Computed values

We ran vdW-DF2 on rock-salt LaSb [Fm-3m] (-2% biaxial strain in the (001) plane) and found that its lowest zone-center optical phonon frequency (negative if imaginary) is 96.49 1/cm.
We ran DFT-PBEsol on MgZnSe2 [R3m, rhombohedral] and found that its lowest zone-center optical phonon frequency (negative if imaginary) is 50.70 1/cm.
We ran GFN1-xTB (tight binding) on HfTi5C3N3 [Pm, monoclinic] and found that its lowest zone-center optical phonon frequency (negative if imaginary) is 105.6 1/cm.
When Fe2Co2PdNi [Cm] is calculated with PET-OMat-S (machine-learned potential), the lowest zone-center optical phonon frequency (negative if imaginary) is 130.5 1/cm.
When InGaPSb [P2221, orthorhombic] is calculated with DFT-PBE, the lowest zone-center optical phonon frequency (negative if imaginary) is 48.94 1/cm.
When Pb3In2O6 [I4/mmm, tetragonal] is calculated with DFT-PBEsol, the lowest zone-center optical phonon frequency (negative if imaginary) is -143.9 1/cm.
When stannite Cu2HgGeS4 [I-42m, tetragonal] (+2.25% isotropic strain within the (001) plane) is calculated with DFT (LDA), the lowest zone-center optical phonon frequency (negative if imaginary) is 43.51 1/cm.
When K2PdC2 [P-3m1, trigonal] is calculated with PET-MAD-S 1.6 (machine-learned potential), the lowest zone-center optical phonon frequency (negative if imaginary) is 66.07 1/cm.
When Ga3AlP4 [P3m1, trigonal] (+2% uniaxial deformation along [0001]) is calculated with DFT-PBEsol, the lowest zone-center optical phonon frequency (negative if imaginary) is 63.43 1/cm, the mean electronic dielectric constant ε∞ is 10.00 and the polarization-averaged long-wavelength refractive index is 3.163.
We ran DFT-PBE on Al2S3 [Cc, monoclinic] and found that its lowest zone-center optical phonon frequency (negative if imaginary) is 77.97 1/cm.
When LuBi2O4Cl [P4/mmm] (-0.5% biaxial strain in the (001) plane) is calculated with DFT-PBE, the lowest zone-center optical phonon frequency (negative if imaginary) is 54.57 1/cm and the mean electronic dielectric constant ε∞ is 5.433.
When Cr3Si-type Mo3Os (+2.4% isotropic strain within the (001) plane) is calculated with DFT-PBE, the lowest zone-center optical phonon frequency (negative if imaginary) is 80.80 1/cm.
We ran PET-MAD-S 1.6 (machine-learned potential) on Cu2AuAl [F-43m, cubic] and found that its lowest zone-center optical phonon frequency (negative if imaginary) is 112.5 1/cm.
In experiments on unstrained SiO2 (phase not stated), the electronic permittivity is 2.3 (from n squared). In experiments on unstrained SiO2 (quartz, P3121), the refractive index is 1.553 (at 589.3 nm, 293 K). When orthorhombic tridymite (SiO2) [C2221, orthorhombic] (+4.5% uniaxial deformation along [010]) is calculated with r²SCAN+D3(BJ), the lowest zone-center optical phonon frequency (negative if imaginary) is 57.84 1/cm, the mean electronic dielectric constant ε∞ is 2.162 and the polarization-averaged long-wavelength refractive index is 1.470.
We ran EAM (force field) on TiWCu2 [P4mm, tetragonal] (remark: doubtful: it relaxed to a cell whose proportions differ from the given one's by over 8%) and found that its lowest zone-center optical phonon frequency (negative if imaginary) is 138.1 1/cm.
We ran PBE+D3(BJ) on W2SeTe3 [P3m1] (-2.4% biaxial strain in the (0001) plane, other dimensions held) and found that its lowest zone-center optical phonon frequency (negative if imaginary) is 31.42 1/cm.
We ran DFT (r2SCAN) on GaAlSb2 [P-4m2, tetragonal] and found that its lowest zone-center optical phonon frequency (negative if imaginary) is 65.01 1/cm.
When Ga3AlSb3As [R3m, rhombohedral] is calculated with MACE-MPA-0 (machine-learned potential), the lowest zone-center optical phonon frequency (negative if imaginary) is 39.06 1/cm.
When h-ScN [P63/mmc, hexagonal] is calculated with DFT-PBE, the lowest zone-center optical phonon frequency (negative if imaginary) is 226.9 1/cm.
We ran non-SCC DFTB+LJ (tight binding) on a sheet of MoS2 and found that its lowest zone-center optical phonon frequency (negative if imaginary) is 480.0 1/cm.
When MgZnO2 [R3m, rhombohedral] is calculated with r²SCAN+D3(BJ)-ATM, the lowest zone-center optical phonon frequency (negative if imaginary) is 120.0 1/cm, the mean electronic dielectric constant ε∞ is 3.468, the polarization-averaged long-wavelength refractive index is 1.862 and the ne − no is -0.031.
When chalcopyrite ZnSnP2 [I-42d, tetragonal] is calculated with MACE-MPA-0 (machine-learned potential), the lowest zone-center optical phonon frequency (negative if imaginary) is 92.01 1/cm.
When Li2VNbO6 [R-3, rhombohedral] is calculated with DFT-PBE, the lowest zone-center optical phonon frequency (negative if imaginary) is -353.0 1/cm.
We ran DFT (r2SCAN) on CsBiF4 [R-3m, rhombohedral] (remark: doubtful: two programs disagree under PBEsol) and found that its lowest zone-center optical phonon frequency (negative if imaginary) is -30.93 1/cm.
We ran PET-OMat-S (machine-learned potential) on CoCu2Al [R-3m, rhombohedral] and found that its lowest zone-center optical phonon frequency (negative if imaginary) is 88.24 1/cm.
When BN [P-6m2, hexagonal] is calculated with rev-vdW-DF2, the lowest zone-center optical phonon frequency (negative if imaginary) is 48.85 1/cm.
We ran PET-OMat-S (machine-learned potential) on TaMoCo6 [P4/mmm] and found that its lowest zone-center optical phonon frequency (negative if imaginary) is 132.0 1/cm.
When LaSc2S4Br [P4/mmm, tetragonal] is calculated with MACE-MPA-0 (machine-learned potential), the lowest zone-center optical phonon frequency (negative if imaginary) is 10.83 1/cm.
When In4TeSe2S [R3m, rhombohedral] is calculated with MACE-MPA-0+D3(BJ) (machine-learned potential), the lowest zone-center optical phonon frequency (negative if imaginary) is 15.39 1/cm.
When La4Y2O9 [R3, rhombohedral] ((0001) biaxial strain, ε∥ = +1%, ε⊥ = 0) is calculated with DFT-PBEsol, the lowest zone-center optical phonon frequency (negative if imaginary) is 84.12 1/cm.
When LaY2AlO6 [Cm] is calculated with MACE-MPA-0+D3(BJ) (machine-learned potential), the lowest zone-center optical phonon frequency (negative if imaginary) is 64.02 1/cm.
When NbAsP [Cm] is calculated with SevenNet-0 (machine-learned potential), the lowest zone-center optical phonon frequency (negative if imaginary) is 44.78 1/cm.